Simulation summary

crystal  symmetry  case  method  remark  result
the reactant complex of the gas-phase ligand exchange WH(O)Cl3 + AlH3 → WH2(O)Cl2 + AlH2Cl  -  singlet  r2SCAN-D4//ωB97X-D3(BJ)  not checked against measurements  H − H(separated reactants) at 298 K -116.9 kJ/mol
Zn-substituted polar orthorhombic Hf$_{0.5}$Zr$_{0.5}$O$_2$ with Zn on 3.12% of cation sites and 1.56% of the O sites vacant to compensate it  -  clamped to the polar phase's (111) plane at -2% biaxial strain, in its own lowest orientation, one quasi-random Zr16Hf15ZnO63 cell  PBEsol  not checked against measurements  smallest of the three pseudocubic lattice parameters 5.005 Å; b$_{pc}$ (a$_{pc}$ ≤ b$_{pc}$ ≤ c$_{pc}$) 5.037 Å; long-axis lattice parameter of the pseudocubic cell 5.194 Å
gaseous n-C3F7OCH3  -  name: heptafluoropropyl methyl ether  G0W0@ωB97X-D3(BJ)//ωB97X-D3(BJ)  not checked against measurements  ionisation energy of occupied level 12, counted from the highest, degenerate levels grouped 20.3 eV; ionisation energy of occupied level 13, counted from the highest, degenerate levels grouped 21.1 eV; ionisation energy of occupied level 14, counted from the highest, degenerate levels grouped 21.3 eV; ionisation energy of occupied level 15, counted from the highest, degenerate levels grouped 22.5 eV; ionisation energy of occupied level 16, counted from the highest, degenerate levels grouped 23.5 eV; ionisation energy of occupied level 17, counted from the highest, degenerate levels grouped 25.0 eV
the aqueous cleavage of the Si-O bond of Si(OH)2F-OSiH3 (a cluster model of SiO2) by H3PO4  -  2 further explicit waters, etchant at 1 mol/L, associative path  LC-ωPBE-D3(BJ)/SMD//B3LYP-D4  this method missed its lab check  ΔG of the reactant complex vs. separated reactants (25 °C) 9.6 kJ/mol; Gibbs free energy change at 25 °C from the separated reactants to transition state 1 (Si-O bond-forming step) 32.7 kJ/mol; Gibbs free energy of the first intermediate (adduct) relative to the separated reactants at 25 °C 14.5 kJ/mol; free energy of the hydrogen-transfer transition state TS2 with respect to the isolated reactants at 25 °C 50.1 kJ/mol; G$_{rel}$ of intermediate 2 (adduct, 25 °C, reference: reactants at infinite separation) 50.8 kJ/mol; Gibbs free energy of the product complex relative to the separated reactants at 25 °C 28.1 kJ/mol
α-cristobalite SiO2(101) with 4.9 single silanols per nm²  -  band of the O-H stretch of OH bonded to Hf and Si (one mode per cell) at the reacting site before the step Hf-O-H* + ZnEt2 → Hf-O-ZnEt* + C2H6 (earlier: HfCl4 binds at O-H and loses Cl as HCl, then H2O replaces the grafted group's Cl with OH, releasing HCl (three times)), 1.6 nm² cell  PBEsol  not checked against measurements  out-of-plane IR intensity per cell 23 km/mol
reaction Rh(acac)(CO)2* + O* → Rh(CH3C(O)CHC(CH2)O)(CO)2* + OH* on Rh(211) precovered with 7.9 O per nm²  -  1.78 nm² cell, acac: acetylacetonate  harmonic transition-state theory on optB88-vdW//rev-vdW-DF2  the same calculation in rev-vdW-DF2 missed its lab check on clean surfaces' barriers; the surface itself rearranges; the layer rearranges into a higher form than its reference, and a lower one may exist; the barrier may be too high, as the path starts above the reactants' lowest state; may be too fast, as any rise to the separated fragments isn't counted  common logarithm of the rate constant of the forward reaction in s⁻¹ per site, at 200 °C and unit coverages -5.2; common logarithm of the rate constant of the forward reaction in s⁻¹ per site, at 300 °C and unit coverages -2.3; common logarithm of the rate constant of the forward reaction in s⁻¹ per site, at 400 °C and unit coverages -0.1
gaseous SnH(SiH3)  -  name: hydrido(silyl)tin  binary-encounter-Bethe (BEB) theory on Hartree-Fock orbitals with an ωB97M-V threshold  this method missed its lab check  peak value of the total electron ionisation cross-section Q$_{ion}$ 9.97 Å²
rutile TiO$_2$  -  osmium substituting for titanium, charge +4, atom: O with 1 Os at 1.84 Å and 2 Ti at 2.13 to 2.16 Å, 1.8 Å from the defect  r²SCAN  -  ground-state q$_{Bader}$(O) -0.95 e
amorphous In-Ga-Zn oxide (In:Ga:Zn = 1:1:2)  -  O atom (neighbours Zn at 1.96 Å (which has 3 O), Ga at 2.03 Å (3 O), In at 2.13 Å (5 O), Zn at 2.19 Å (4 O); 2.96 Å from the defect) at an O vacancy (charge 0; the missing O was bonded to 2 In, 1 Ga and 1 Zn; nearest metals Ga at 1.6 Å, In at 1.9 Å, Zn at 2.3 Å, In at 2.7 Å and Ga at 3.0 Å), 1 eV broadening, energy scale calibrated to ZnO's measured peak  r2SCAN with a full core hole  not checked against measurements; a learned potential made the glass; includes a lasting rearrangement of the glass  absolute height of the 1st of 2 peaks in the oxygen K-edge absorption spectrum 0.89 Mb; O K-edge absorption cross section at the 2nd of 2 peaks 1.01 Mb
monoclinic HfO$_2$  P2$_1$/c, #14  tungsten substituting for hafnium complexed with aluminum substituting for hafnium, in its lowest form at each charge  HSE06  the supercell may bias an open shell's anisotropy; its two charges lie on unlike sites or axes; not checked against measurements  thermodynamic transition level ε(0/-1) relative to the valence band maximum at a hydrostatic volumetric strain of -1.5% 3.908 eV; thermodynamic transition level ε(0/-1) relative to the valence band maximum at a hydrostatic volumetric strain of +1.5% 3.824 eV; (0/-1) charge transition level above the VBM at -2% biaxial strain in the (001) plane 4.088 eV; (0/-1) charge transition level above the VBM at +2% biaxial strain in the (001) plane 3.679 eV; defect level E(0/-1) − E$_v$, uniaxially stressed along [100] to -1% strain 3.911 eV; defect level E(0/-1) − E$_v$, uniaxially stressed along [100] to +1% strain 3.803 eV
SiC  F$\bar{4}$3m, #216  N_i at the 90° Si-core Shockley partial, Burgers vector 1/6⟨112⟩, line along ⟨110⟩, glide plane (111), core structure: glide set, with the double-period reconstruction, one defect per 12.3 Å of line  HSE06 on r2SCAN geometries  not checked against measurements  most stable charge state at the dislocation core with the Fermi level at mid-gap 1 e; most stable charge state in the bulk with the Fermi level at mid-gap 1 e; (+2/+1) transition level above the bulk valence band maximum for the defect at the dislocation core 0.70 eV; (+1/0) transition level above the bulk valence band maximum for the defect at the dislocation core 1.92 eV; (0/-1) transition level above the bulk valence band maximum for the defect at the dislocation core 2.08 eV; bulk defect level (+3/+1) above E$_v$ 0.87 eV
net reaction Ir(CH$_2$CHCH$_2$)$_3$ (gas) + 3/2 CH$_3$OH (gas) ⟶ Ir (solid) + 3 CH$_3$CHCH$_2$ (gas) + 3/2 HCHO (gas)  -  -  ωB97M(2) with measured sublimation enthalpies  the same calculation in ωB97M-V missed its lab check  298 K reaction enthalpy 0.24 eV
gaseous ZnH(NEt2)  -  name: (diethylamido)hydridozinc  binary-encounter-Bethe (BEB) theory on G0W0 levels//ωB97X-D3(BJ)  not checked against measurements  Maxwellian electron-impact ionization rate coefficient at T$_e$ = 2 eV 6e-16 m³/s; Maxwellian electron-impact ionization rate coefficient at T$_e$ = 3 eV 4e-15 m³/s; Maxwellian electron-impact ionization rate coefficient at T$_e$ = 5 eV 2.4e-14 m³/s; Maxwellian electron-impact ionization rate coefficient at T$_e$ = 10 eV 1.2e-13 m³/s
amorphous oxide with a metal composition of In:Ga:Zn = 10:1:1  -  O atom (bonded to 2 In, 1 Ga and 1 Zn; to 3 In and 1 Ga without the defect; 2.03 Å from the defect) at an O vacancy holding two H (charge 0; as two H on metals; the missing O was bonded to 2 Ga and 1 Zn; nearest metals Ga at 1.6 Å, Ga at 2.1 Å, Zn at 2.1 Å, Ga at 3.2 Å and In at 3.5 Å)  HSE06 on r2SCAN geometries  such values missed their lab check; a learned potential made the glass; includes a lasting rearrangement of the glass  ¹⁷O quadrupolar coupling constant C_Q -2.52 MHz
Ga_Cd-doped wurtzite CdS (P63mc, 1.39% of Cd sites, 2.8×10²⁰ cm⁻³)  -  periodic array of neutral dopants, at the undoped r2SCAN+rVV10 lattice, no spin-orbit coupling  r²SCAN  not checked against measurements  Fermi-surface band velocity as a fraction of the undoped band's, corrected for folding by the dopant superlattice 0.99; Bloch spectral weight of the unfolded band at the Fermi level E$_F$ 95 %; Ga contribution to the band at the Fermi level 2.7 %; replaced-atom character of the undoped band at the Fermi surface 0.7 %
Nb  Im$\bar{3}$m, #229  unsupported 0.7-nm-thick nanosheet with (110) faces, made, 3 atomic layers, with 6.4 F atoms/nm² adsorbed in an ordered layer on the top face  r²SCAN  -  DOS at E$_F$ per conductor atom 1.03 states/(eV atom)